Simulation summary

Q: What does HSE03 give for a sheet of InGaSe3 in C2/m (2 layers)?
A: The VBM depth below vacuum is 6.51 eV.

Q: What does HLE17 give for a (112̄0) slab of WAl₂O₆ in P3̄1m, trigonal (7.2 Å slab) (remark: doubtful: the cell's symmetry or starting geometry may have kept it from a lower structure)?
A: The VBM depth below vacuum is 8.80 eV.

Q: What does r²SCAN give for a (110) slab of magnesium dicarbide in P4₂/mnm, tetragonal (11.1 Å slab)?
A: The VBM depth below vacuum is 6.56 eV.

Q: What does HISS+SOC give for a (010) slab of NbAgRb₂S₄ in Fddd, orthorhombic (13.5 Å slab)?
A: The VBM depth below vacuum is 5.76 eV.